{"compound": "MnIr8", "space_group": "No. 139", "system": "substitutional nickel impurity at the iridium site (Ni_Ir) (next to 10 Ir and 2 Mn), 1 of 24 replaced", "method": "DFT-PBEsol", "density of electronic states g(E) within roughly 0.4 eV on either side of the Fermi level [states/eV per atom]": 0.916, "spin polarization ratio near the Fermi energy [%]": 8.65, "maximum atom-resolved spin moment [μB]": 2.084}
{"compound": "Y8GeP3Te4", "space_group": "No. 166", "method": "DFT-HSE06", "density of electronic states g(E) within roughly 0.4 eV on either side of the Fermi level [states/eV per atom]": 0.274}
{"compound": "Zr3TiSeTe7", "space_group": "P3m1", "method": "rVV10", "remark": "doubtful: the k-mesh, or the interpolation on it, may be too coarse", "density of electronic states g(E) within roughly 0.4 eV on either side of the Fermi level [states/eV per atom]": 0.468}
{"compound": "Y3AlC3", "space_group": "Pmma", "method": "DFT-r2SCAN", "density of electronic states g(E) within roughly 0.4 eV on either side of the Fermi level [states/eV per atom]": 0.289}